First-principles data

Formula & Space group & Functional & Result \\
\hline
Be2 Ir1 O6 Zn1 & R-3 & MACE-MPA-0 (machine-learned potential) & VRH shear modulus G 52.73 GPa; VRH Young's modulus 140.2 GPa; Poisson's ratio from the Hill-averaged bulk and shear moduli 0.329; polycrystalline longitudinal sound velocity 5.736 km s⁻¹; transverse elastic wave velocity in the polycrystal 2.896 km s⁻¹; Debye temperature derived from elastic moduli 451.5 K \\
Sc1 Zn4 Zr1 & P6$_{3}$mc & DFT (PBEsol) & heat of formation -0.3 eV per atom \\